Simulation summary

GGA-PBEsol predicts that Ru (hcp) bicrystal with a (22-47) symmetric tilt boundary, rotation axis [1-100] (remark: not checked against measurements) has an interfacial work of separation of 5.27 J/m².